Simulation summary

1. Al₄Pa (Imma): DFT (r2SCAN) enthalpy of formation -0.2 eV atom⁻¹